With SevenNet-0 (machine-learned potential), we obtain for Lu2OS2 (space group P21/c) a formation energy of -2.65 eV/atom. Calculations on Co7Pt (space group P-6m2) with BEEF-vdW (remark: doubtful: it includes the strain energy of another functional's geometry) yield a formation energy of -0.01 eV/atom.